Task: estimate the DFT-PBE result for ZrSi4GeN8 (I-4, #82).
Answer: theoretical density 4.192 g/cc, mean nearest-neighbour (NN) spacing 1.777 Å, length of lattice vector a 6.786 Å, c 6.679 Å, average distance from Ge to its 4 nearest neighbors 1.917 Å and average distance from Zr to its 4 nearest neighbors 2.027 Å

Q: What does DFT-r2SCAN give for Cu6SbAsSe8 (Amm2, #38)?
A: The theoretical density is 5.697 g/cc, the mean nearest-neighbour (NN) spacing is 2.408 Å, the length of lattice vector a is 7.931 Å, the unit-cell edge length b is 7.943 Å, the c is 11.20 Å and the average distance from Sb to its 4 nearest neighbors is 2.589 Å.

Task: estimate the DFT-PBEsol result for Sn4In3SbSe10 (Pm, #6).
Answer: theoretical density 6.042 g/cc, mean nearest-neighbour (NN) spacing 2.757 Å, length of lattice vector a 9.035 Å, unit-cell edge length b 5.798 Å, c 9.081 Å and angle β between the conventional lattice vectors a and c 90.45 degrees

Task: estimate the DFT-PBE result for Ba2RuSnO6 (Fm-3m).
Answer: theoretical density 6.964 g/cc, mean nearest-neighbour (NN) spacing 2.217 Å, length of lattice vector a 8.258 Å and average distance from Ba to its 8 nearest neighbors 2.920 Å

Task: estimate the DFT-r2SCAN result for Nb6GaGe (Pm-3, #200).
Answer: theoretical density 8.497 g/cc, mean nearest-neighbour (NN) spacing 2.624 Å, length of lattice vector a 5.152 Å, average distance from Ge to its 12 nearest neighbors 2.872 Å and average distance from Ga to its 12 nearest neighbors 2.889 Å

Task: estimate the DFT-PBEsol result for InGa3N4 (P-43m).
Answer: theoretical density 6.402 g/cc, mean nearest-neighbour (NN) spacing 1.984 Å, length of lattice vector a 4.619 Å, average distance from In to its 4 nearest neighbors 2.116 Å and average distance from Ga to its 4 nearest neighbors 1.965 Å

Task: estimate the DFT-PBEsol result for Cd4Zn2Te5S (P1).
Answer: theoretical density 5.743 g/cc, mean nearest-neighbour (NN) spacing 2.593 Å, length of lattice vector a 6.212 Å, unit-cell edge length b 7.563 Å, c 8.839 Å and average distance from Te to its 4 nearest neighbors 2.751 Å

Task: estimate the DFT-PBE result for SnSi4GeC4 (Cm, #8).
Answer: theoretical density 4.378 g/cc, mean nearest-neighbour (NN) spacing 1.977 Å, length of lattice vector a 17.54 Å, unit-cell edge length b 3.271 Å, c 4.827 Å and angle β between the conventional lattice vectors a and c 105.4 degrees

Q: What does DFT-PBE give for ordered Sr0.25Ca0.75 (Pm-3m, #221)?
A: The theoretical density is 1.910 g/cc, the mean nearest-neighbour (NN) spacing is 3.997 Å, the average distance from Sr to its 12 nearest neighbors is 3.997 Å and the average distance from Ca to its 12 nearest neighbors is 3.997 Å.

Q: What does DFT-PBEsol give for TaNb3O10 (Cm)?
A: The theoretical density is 5.346 g/cc, the mean nearest-neighbour (NN) spacing is 1.926 Å, the length of lattice vector a is 7.664 Å, the unit-cell edge length b is 7.710 Å, the c is 6.795 Å and the angle β between the conventional lattice vectors a and c is 106.5 degrees.

Q: What does DFT-PBE give for Sn2GeSiN4 (Pma2, #28)?
A: The theoretical density is 6.000 g/cc, the mean nearest-neighbour (NN) spacing is 1.919 Å, the length of lattice vector a is 5.612 Å, the unit-cell edge length b is 7.686 Å, the c is 5.058 Å and the average distance from Sn to its 4 nearest neighbors is 2.470 Å.

Q: What does DFT-PBEsol give for LuAlO3 (R-3c, #167)?
A: The theoretical density is 8.533 g/cc, the mean nearest-neighbour (NN) spacing is 1.935 Å and the length of lattice vector a is 5.205 Å.
In experiments on LuAlO3 (perovskite, Pnma), the density is 8.34 g/cm³ (single crystal).